BaMgGa₄ [P6/mmm, No. 191] by SCAN+rVV10 -> enthalpy of formation -0.42 eV/atom